Simulation summary

When scandium zirconium carbide (Sc₄ZrC₄) (I4/m, no. 87) is calculated with OFR2 (remark: doubtful: it includes the strain energy of another functional's geometry), the formation energy is -0.60 eV/atom.
When In₅Sb₃SnTe (P1, no. 1) ([010] axis strained uniaxially by -1.2%) is calculated with PBEsol, the energy relative to the unstrained cell is 0.703 meV/atom and the uniaxial stress, positive in tension is -0.528 GPa.